Computed values

RPBE gives Re diffusion along the Σ5 (210)[001] symmetric tilt grain boundary in bcc Mo (remark: the same calculation in r2SCAN missed its lab check; may depend on the cell's width) a segregation energy from its most stable site in bulk Mo (negative if bound) of -0.30 eV.